{"compound": "BaNd2Cr2O7", "space_group": "I4/mmm", "method": "r2SCAN", "remark": "4f levels left out", "computed direct band gap [eV]": 2.55}
{"compound": "ilmenite NaBiO3", "space_group": "R-3", "method": "HSE06", "computed direct band gap [eV]": 2.78}
{"compound": "Al2SbP", "space_group": "I-42d", "method": "HSEsol", "computed direct band gap [eV]": 1.71, "computed band gap with SOC [eV]": 1.61, "ρ [g cm⁻³]": 3.56, "energy above the lowest-energy combination of other phases [meV/atom]": 34}
{"compound": "Mg3ZnTe4", "space_group": "P-43m", "method": "HSE06", "computed direct band gap [eV]": 2.78, "computed band gap with SOC [eV]": 2.49}